TaMoCo3Cu (R3m) / WC / density of electronic states g(E) within roughly 0.2 eV on either side of the Fermi level 1.634 states/eV per atom / spin polarisation in the vicinity of the Fermi level -31.94 % / largest atomic spin magnetic moment 1.062 Bohr magnetons
BaMg2LaFe (#74), atomic ordering with C2/m symmetry / r2SCAN / calculated band gap Eg 0.00 eV
Pb4GeS5 (I4), -1.6% biaxial strain in the (001) plane / mTASK / calculated min. direct gap 1.551 eV
ZrSiTe, two-dimensional structure, uniaxial Δa/a0 = +2%, with a the shortest lattice vector / r2SCAN (remark: doubtful) / E(ε) − E(0) 4.976 meV atom⁻¹
SrPdAs (P-6m2) / PET-MAD-S 1.6 (machine-learned potential) / formation enthalpy -1.09 eV/atom
Cd3Hg3Se5Te (#156) / MACE-MPA-0 (machine-learned potential) / volume 31.7 Å³/atom
Bi2CF2 (P-3m1) / PBEsol (remark: without LO-TO splitting) / highest optical phonon frequency at Γ 371 cm^-1
Mg2Pt2Ga3 (#12) / PET-OMat-S (machine-learned potential) / volume 17.6 Å³/atom